crystal & symmetry & theory & result & expt. \\
\hline
Al$_3$P$_2$As & Imm2, no. 44 & PBE0 & calculated band gap 2.85 eV & - \\
AlB2-type TiB2 & P6/mmm & PBE & lattice constant a 3.032 Å; lattice constant c 3.228 Å; density 4.490 g/cm³; mean distance to the nearest neighbour 1.961 Å & a = 3.028 Å (hexagonal), density = 4.5 g/cm³ (hexagonal, hP3) \\